Computed values

| Formula | System | Theory | Remark | Vibrational frequency in the harmonic approximation [1/cm] |
|---|---|---|---|---|
| SiO2(101) (α-cristobalite, 4.9 single silanols/nm²) | band of the torsion of OH bonded to Si (one mode per cell) at the reacting site before the step Hf-O-H* + SiMe3(NMe2) → Hf-O-SiMe3* + HNMe2 (earlier: HfCl4 binds at O-H and loses Cl as HCl, then H2O replaces the grafted group's Cl with OH, releasing HCl (three times)), 1.6 nm² cell | DFT (PBEsol) | such values missed their lab check in r2SCAN+rVV10 | 869 |